First-principles data

formula	system	method	remark	result
OH-functionalized Si(111) surface with one group bonded to each top-layer Si	band of the symmetric C-H stretch of CH3 bonded to Si (3 modes per cell) at the reacting site after the step O-H* + SiMe3(NMe2) → O-SiMe3* + HNMe2, A_cell = 1.2 nm²	r2SCAN+rVV10	an idealized termination; the product may have lower forms	average interatomic distance in the bonds that stretch 1.094 angstrom; Cartesian spring constant between the bonded atoms along the internuclear axis 30.0 eV/Å²
α-cristobalite SiO2(101) with 4.9 single silanols per nm²	band of the Si-O stretch of OH bonded to Si (mixed with the bend of OH bonded to Si; motion of the slab's own bonds; 5 modes per cell) at the reacting site before the step Hf-O-H* + AlMe3 → Hf-O-AlMe2* + CH4 (earlier: HfCl4 binds at O-H and loses Cl as HCl, then H2O replaces the grafted group's Cl with OH, releasing HCl (three times)), 1.6 nm² cell	rev-vdW-DF2	-	average interatomic distance in the bonds that stretch 1.636 angstrom
OH-terminated amorphous InGaZnO4 (6.9 OH nm⁻²)	band of the Ga-O stretch of OH bonded to Ga (the higher in wavenumber of 2 such; one mode per cell) at the reacting site before the step O-H* + O-AlCl2* → (O)2AlCl* + HCl (earlier: AlCl3 monomer binds at O-H and loses Cl as HCl), A_cell = 1.2 nm²	rev-vdW-DF2	one small patch, and a learned potential made the glass; other bonds also changed, which the equation doesn't show	average interatomic distance in the bonds that stretch 1.805 angstrom
bare iridium (111) substrate	band of the Si-H stretch of SiH2 bonded to three Ir (the lower in wavenumber of 2 such; one mode per cell) at the reacting site before the step SiH3* → SiH2* + H* (earlier: SiH4 dissociates at its bond to H), A_cell = 1.0 nm²	rev-vdW-DF2	one H had left the Si atom beforehand, which the equation doesn't show	average interatomic distance in the bonds that stretch 1.503 angstrom
hydroxylated monoclinic HfO2(-111), with 2.3 terminal OH and 2.3 bridging OH per nm²	band of the O-H stretch of hydrogen-bonded OH bonded to two Hf (the higher in wavenumber of 2 such; one mode per cell) at the reacting site after the step O-H* + Si(nPr)Cl3 → O-Si(nPr)Cl2* + HCl, 1.3 nm² cell	DFT (PBEsol)	the product may have lower forms	average interatomic distance in the bonds that stretch 1.005 angstrom
bare ruthenium (0001) substrate	band of the antisymmetric Ru-C stretch of CH bonded to two C and two Ru (mixed with the antisymmetric Ru-C stretch of CH bonded to two C and Ru; one mode per cell) at the reacting site after the step RuCp2 → C10H9Ru* + H* (RuCp2 dissociates at a C-H bond of a ring), A_cell = 1.0 nm²	rev-vdW-DF2	the product may have lower forms	average interatomic distance in the bonds that stretch 2.189 angstrom
bare (10-10) facet of AlN	band of the antisymmetric C-H stretch of CH3 bonded to N (mixed with the C-H stretch of CH3 bonded to N; the 3rd highest in wavenumber of 3 such; 2 modes per cell) at the reacting site after the step Hf(NMe2)4 → Hf(NMe2)3* + NMe2*, A_cell = 0.9 nm²	DFT (PBEsol)	the product may have lower forms	average interatomic distance in the bonds that stretch 1.114 angstrom
(0001) face of 4H-SiC with each surface silicon capped by a single OH group	band of the Si-O stretch of O bonded to Hf and Si (one mode per cell) at the reacting site after the step O-H* + Hf(NMe2)4 → O-Hf(NMe2)3* + HNMe2, A_cell = 1.0 nm²	rev-vdW-DF2	an idealized termination; the product may have lower forms	average interatomic distance in the bonds that stretch 1.622 angstrom
bare molybdenum (110) substrate	band of the Mo-O stretch of O bonded to C and three Mo (the higher in wavenumber of 2 such; one mode per cell) at the reacting site before the step OMe* → O* + CH3* (earlier: OMe is adsorbed alone), A_cell = 1.1 nm²	DFT (PBEsol)	-	average interatomic distance in the bonds that stretch 2.118 angstrom
β-Si3N4(0001) with NH2 and NH coverages of 6.0 and 6.0 nm⁻²	band of the Si-N stretch of NH2 bonded to Si (mixed with the motion of the slab's own bonds; rock of NH2 bonded to Si; 8 modes per cell) at the reacting site after the step N-H* + MoCl5 → N-MoCl4* + HCl, A_cell = 1.5 nm²	r2SCAN+rVV10	other bonds also changed, which the equation doesn't show; the product may have lower forms	average interatomic distance in the bonds that stretch 1.709 angstrom; Cartesian spring constant between the bonded atoms along the internuclear axis 22.3 eV/Å²; share of the assigned vibration in the band 63 %